Simulation summary

[r2SCAN+U] Ni1 O3 Rb3 (C2/m): average on-site plus induced spin moment μs per Ni = 3 Bohr magnetons
[r2SCAN meta-GGA] T′-phase La2CuO4 (remark: With all its spins parallel, the crystal lies 41 meV per spin above this order in r2SCAN, which is far less than in the model. So its spins don't follow the model, and none of these values can be relied on): average on-site plus induced spin moment μs per Cu = 0.59 Bohr magnetons
[r2SCAN meta-GGA] Ag1 O6 Ru1 Sr2 (R3): average on-site plus induced spin moment μs per Ag = 0.80 Bohr magnetons, average on-site plus induced spin moment μs per Ru = 1.79 Bohr magnetons
[r2SCAN meta-GGA] BaFe2Al9 (P6/mmm) (remark: With all its spins parallel, the crystal lies 29 meV per spin above this order in r2SCAN, which is far less than in the model. So its spins don't follow the model, and none of these values can be relied on): average on-site plus induced spin moment μs per Fe = 1.04 Bohr magnetons
[r2SCAN meta-GGA] Au1 Pt2 Rh1 (P4/mmm): average on-site plus induced spin moment μs per Rh = 1.18 Bohr magnetons, average on-site plus induced spin moment μs per Pt = 0.36 Bohr magnetons
[r2SCAN+rVV10] Rb4 S4 V1 (P42/nmc): average on-site plus induced spin moment μs per V = 1 Bohr magnetons
[r2SCAN+U] NiGa2O4 (Imma): average on-site plus induced spin moment μs per Ni = 2 Bohr magnetons
[r2SCAN+U] B4 Cu1 Ho2 O10 (P21/c): average on-site plus induced spin moment μs per Cu = 1 Bohr magnetons
[r2SCAN meta-GGA] Ge2 Ni8 Pt1 (Immm): average on-site plus induced spin moment μs per Pt = 0.20 Bohr magnetons
[r2SCAN+U] Ge1 Ni1 O3 (R-3): average on-site plus induced spin moment μs per Ni = 2 Bohr magnetons
[r2SCAN meta-GGA] Co1 Cr4 Mg1 O8 (I-4m2): average on-site plus induced spin moment μs per Co = 2.89 Bohr magnetons, average on-site plus induced spin moment μs per Cr = 2.91 Bohr magnetons
[r2SCAN meta-GGA] Cl1 Fe1 O4 W1 (P4/nmm): average on-site plus induced spin moment μs per Fe = 4.92 Bohr magnetons
[r2SCAN+U+rVV10] Al2 Cl8 Ni1 (C2/c): average on-site plus induced spin moment μs per Ni = 2 Bohr magnetons
[r2SCAN+U+rVV10] Co1 I4 K2 (P21/m): average on-site plus induced spin moment μs per Co = 3 Bohr magnetons
[r2SCAN+U] Co1 K1 Na1 O3 (C2/c): average on-site plus induced spin moment μs per Co = 3 Bohr magnetons
[r2SCAN+U+rVV10] Br4 K1 Mn1 Tl1 (P21/m): average on-site plus induced spin moment μs per Mn = 5 Bohr magnetons
[r2SCAN+U] SrFe(AsO4)2 (C2/m): average on-site plus induced spin moment μs per Fe = 4 Bohr magnetons
[r2SCAN meta-GGA] Al1 Y3 (Pm-3m): average on-site plus induced spin moment μs per Y = 0.47 Bohr magnetons
[r2SCAN meta-GGA] Fe1 Nb2 Si2 (Immm): average on-site plus induced spin moment μs per Fe = 1.82 Bohr magnetons
[r2SCAN meta-GGA] Cs3Ag2Cl2F5 (I4/mmm): average on-site plus induced spin moment μs per Ag = 0.70 Bohr magnetons
[r2SCAN meta-GGA] Bi3FeO7 (P21): average on-site plus induced spin moment μs per Fe = 4.9 Bohr magnetons
[r2SCAN meta-GGA] Cl9 Na1 Rb3 Sc2 (P-3m1): average on-site plus induced spin moment μs per Sc = 0.50 Bohr magnetons
[r2SCAN meta-GGA] Hf1 Na3 S6 V2 (C2/m): average on-site plus induced spin moment μs per V = 2.5 Bohr magnetons
[r2SCAN+U] F2 Fe1 (Pbcn): average on-site plus induced spin moment μs per Fe = 4 Bohr magnetons